Calculated properties

[r2SCAN with HSE06 band edges] MoSi3/a-HfO2 gate stack (remark: a learned potential made the glass; doubtful): hole barrier height = 4.039 eV
[a dielectric-dependent hybrid with spin–orbit coupling] β-(Al0.125Ga0.875)2O3–β-(In0.125Ga0.875)2O3 heterointerface, pseudomorphic on β-(Al0.125Ga0.875)2O3(010): Ec(β-(In0.125Ga0.875)2O3) - Ec(β-(Al0.125Ga0.875)2O3) = -0.481 eV, computed band gap Eg of β-(Al0.125Ga0.875)2O3 = 5.310 eV, computed band gap Eg of β-(In0.125Ga0.875)2O3 = 4.877 eV
[HSE06] N in place of Ge or Si at the interface of NiSi0.5Ge0.5(010) on Si0.5Ge0.5(001), 1.62×10¹⁴ per cm² (remark: another sort of site lies lower; a lone dopant may differ; an idealized interface; the same calculation in r2SCAN failed its lab check): energy change on moving the impurity from the main interface site to the Ge site in the bulk of Si0.5Ge0.5 = 1.81 eV, relative energy (substituting for Ge in atomic layer 3 of Si0.5Ge0.5, vs. main interface site) = 1.12 eV, E(Ge site, 1st atomic layer of Si0.5Ge0.5) − E(main interface site) = 0.00 eV, energy of the interstitial configuration at the interface, measured from the primary interface site = -0.38 eV, interfacial substitutional (Si site) energy offset from the main interface site = 0.06 eV, energy change on moving the impurity from the main interface site to the Ge site in the bulk of NiSi0.5Ge0.5 = 3.03 eV
[r2SCAN+rVV10] WSe2(0001) on ε-GaSe(0001): ideal work of separation = 0.26 J m⁻², shortest interatomic distance across the interface = 3.64 Å, interface dipole potential step ΔV = 0.01 eV
[r2SCAN+rVV10] GeSb2Te4(0001) on BaTe(100): ideal work of separation = 0.36 J m⁻², shortest interatomic distance across the interface = 3.74 Å, interface dipole potential step ΔV = 0.40 eV
[r2SCAN+rVV10] Al(001)/CaF2(110) interface: interlayer distance at the interface = 2.34 Å
[r2SCAN] Pb3Pt/a-HfO2 gate stack (remark: a learned potential made the glass): metal work function after separation from the dielectric = 3.851 eV, ideal work of separation with unrelaxed surfaces = 0.316 J m⁻²
[r2SCAN+rVV10 with HSE06 band edges] cubic GaN(110) covered by Zr2N2S(0001): Ev(Zr2N2S) - Ev(GaN) = 0.79 eV, Ec(Zr2N2S) - Ec(GaN) = -0.78 eV
[r2SCAN with HSE06 band edges] Ti3Hf on amorphous Al2O3 (remark: a learned potential made the glass; doubtful): hole barrier height = 4.683 eV
[r2SCAN with HSE06 band edges] Rh2Si/4H-SiC(000-1) Schottky contact (remark: this method failed its lab check): electron barrier height = 1.23 eV, hole barrier height = 1.91 eV
[r2SCAN+rVV10] Cu2ZnGeSe4(001) on PdSe(001): ideal work of separation = 0.86 J m⁻², shortest interatomic distance across the interface = 2.40 Å, interface dipole potential step ΔV = -0.29 eV
[r2SCAN+rVV10 with HSE06 band edges] TiCoSb(110) covered by Sb2Se3(100): Ev(Sb2Se3) - Ev(TiCoSb) = -0.34 eV, Ec(Sb2Se3) - Ec(TiCoSb) = -0.40 eV
[r2SCAN+rVV10] Fm-3m ZrO2(110) on Ia-3 In2O3(110): ideal work of separation = 2.92 J m⁻², shortest interatomic distance across the interface = 2.09 Å, interface dipole potential step ΔV = -0.29 eV
[r2SCAN+rVV10] CoSn2(110) on CuNbO3(021): shortest interatomic distance across the interface = 1.88 Å, interface dipole potential step ΔV = -0.65 eV
[r2SCAN with HSE06 band edges] EuSi2/O-terminated diamond(111) Schottky contact (remark: this method failed its lab check): electron barrier height = 2.57 eV, hole barrier height = 2.72 eV
[r2SCAN+rVV10] Sn(100) on SrTa2O6(100): shortest interatomic distance across the interface = 2.18 Å, interface dipole potential step ΔV = 0.93 eV
[r2SCAN+rVV10] P42/mnm RuO2(110) on P4/mmm TiAlN2(001) [rock salt (100)]: ideal work of separation = 3.40 J m⁻², shortest interatomic distance across the interface = 1.73 Å, ΔΦ (RuO2 relative to TiAlN2) = 2.93 eV
[r2SCAN] Hf5Si3/4H-SiC(000-1) Schottky contact: areal energy density of the interface = 1.71 J m⁻²
[r2SCAN] Hf2Si/AlGaN2(000-1) Schottky contact: areal energy density of the interface = -0.64 J m⁻²
[r2SCAN with HSE06 band edges] PtIn2/AlP(001) Schottky contact (remark: this method failed its lab check): electron barrier height = 0.94 eV, hole barrier height = 1.32 eV
[r2SCAN+rVV10] Mg(0001) on Ta2C(01−11) (anti-CdI2 structure): ideal work of separation = 2.52 J m⁻², Wad (capped at 2γ_metal) = 1.33 J m⁻², equilibrium contact angle = 0 deg, interlayer distance at the interface = 2.21 Å
[r2SCAN+rVV10] CdZnTe2(100) [zincblende (110)] covered by InAs(110), coincidence cell 3 (remark: this method missed its lab check): Ev(InAs) - Ev(CdZnTe2) = 0.05 eV, Ec(InAs) - Ec(CdZnTe2) = -1.04 eV
[dielectric-dependent PBE0] a-Ta0.6Ge0.4O2.3 on GaN (remark: a learned potential made the glass): computed band gap of the dielectric = 6.258 eV
[r2SCAN+rVV10] WSTe/Mo0.5W0.5Se2 bilayer: interlayer binding energy per unit area = 18.31 meV Å⁻², van der Waals gap = 3.744 Å, potential step due to the interface dipole = -0.119 eV
[r2SCAN+rVV10 with HSE06 band edges] SrNbO3(010) contact on SrZn2P2(10-11) (remark: this method failed a lab check: a barrier's change between two metals on one substrate): electron barrier height = 0.57 eV, hole barrier height = 0.88 eV
[r2SCAN+rVV10 with HSE06 band edges] HgIn(10-14) contact on YInO3(11-20) (remark: this method failed a lab check: a barrier's change between two metals on one substrate): electron barrier height = 0.33 eV, hole barrier height = 3.24 eV
[r2SCAN with hybrid band edges] amorphous Hf0.7Nb0.3O2.15 on GaN (remark: a learned potential made the glass): valence-band offset ΔEv (barrier for holes) = 1.014 eV
[r2SCAN with hybrid band edges] amorphous B0.6Ta0.4O1.9 on monolayer MoSe2 (remark: a learned potential made the glass; this method failed its lab check): conduction-band offset ΔEc (barrier for electrons) = 1.151 eV, valence-band offset ΔEv (barrier for holes) = 3.82 eV
[r2SCAN] ScIr2/AlN(000-1) Schottky contact: areal energy density of the interface = 1.34 J m⁻²
[dielectric-dependent PBE0] amorphous Zn0.9Zr0.1O1.1 on GaN (remark: a learned potential made the glass): computed band gap of the dielectric = 3.315 eV
[r2SCAN+rVV10] Sn(100)/LaGaO3(120) interface (remark: this method failed a lab check: a work of adhesion's change between two substrates): ideal work of separation = 0.66 J m⁻², Wad (capped at 2γ_metal) = 0.66 J m⁻², equilibrium contact angle = 84 deg
[r2SCAN+rVV10 with HSE06 band edges] Pm-3m Ni3Si(111) on P4/nmm LaCuOSe(101) (remark: this method failed a lab check: a barrier's change between two metals on one substrate): electron barrier height = 1.43 eV, hole barrier height = 1.19 eV